{"compound": "Ni2V4O9", "space_group": "Cc", "method": "r2SCAN+U", "effective density of states in the valence band at room temperature [cm⁻³]": 6.7e+20, "energy separation to the next valence band of the same spin [eV]": 0.00, "depth of the opposite-spin valence-band top below the VBM [eV]": 1.41}